compound & space group & system & measured & theory & remark & result \\
\hline
ordered Zr3In0.5Al0.5 & Pm-3 & Mo incorporated on the Zr sublattice, substituted fraction x = 1/24 & - & HSE06 hybrid DFT & - & electronic DOS in a window of about ±0.4 eV centered on the Fermi energy 0.866 states/eV per atom \\
LiO2Cl & P4_2/ncm & two-dimensional crystal, 1L nanosheet & - & rev-vdW-DF2 & - & me* 1.52 m_0 \\
(010)-oriented Pd3Au4 surface & Immm & thickness t = 9.8 Å & - & MS0 & - & electronic DOS in a window of about ±0.2 eV centered on the Fermi energy 0.731 states/eV per atom \\
ordered ZnS0.4Se0.6 & Cm & Cu incorporated on the Zn sublattice (site 3 of 3), substituted fraction x = 1/15 & - & r2SCAN meta-GGA & - & lattice parameter along the a axis 6.783 angstrom; lattice parameter b 19.61 angstrom; unit-cell parameter c 3.907 angstrom; doped-site bond distance d_avg, averaged over the 4 nearest neighbours 2.368 angstrom; change in average atomic volume -0.765 % \\
NaScAs2O7 & C2 & neutral O-site vacancy (site 2 of 4), supercell size: 33 atoms, reference: pure elements & - & rMS-RPBEl & doubtful: it includes the strain energy of another functional's geometry & E_f 1.9 eV \\
η2-AlCu & C2/m & Cd substituting for Al (next to 5 Al and 6 Cu), 1 in 15 & - & r2SCAN meta-GGA & - & electronic DOS in a window of about ±0.4 eV centered on the Fermi energy 0.190 states/eV per atom \\
(11-20)-oriented Ti4AuZnC2 surface & P-6m2 & thickness t = 4.5 Å & - & HSE06 hybrid DFT & - & calculated E_gap 0.0 eV \\
PbMnBr4 & P2/m & two-dimensional crystal, thickness of 2 layers & - & HISS & - & total magnetic moment per atom 0.8 Bohr magnetons per atom \\
(11-20)-oriented InAlBP3 surface & P3m1 & thickness t = 7.4 Å & - & rMS-RPBEl & - & electron affinity 4.2 eV \\
hexagonal La2O3 & P-3m1 & Ge substituting for O (6-fold site), 1 in 18 & - & BLYP & doubtful: it includes the strain energy of another functional's geometry & substitution energy 8.0 eV \\
NiO2 & R-3m & sheet, 1 layer & - & HSE06+D3 & - & avg. NN distance rNN 1.847 angstrom; out-of-plane distance between the outermost atoms 1.871 angstrom; lattice parameter along the a axis 2.758 angstrom \\
L12 MnPt3 & - & - & ordered moment 3.6 μB (Cu3Au type, for Mn, 77 K, atomically ordered) & OFR2 & - & electronic DOS in a window of about ±0.4 eV centered on the Fermi energy 0.793 states/eV per atom; spin polarization ratio near the Fermi energy 28.03 %; maximum local spin moment 3.831 μB \\